DFT results

copper (Cu) [I4/mmm], at 9 GPa | SevenNet-l3i5 (machine-learned potential) | enthalpy relative to the hcp structure 29.50 meV/atom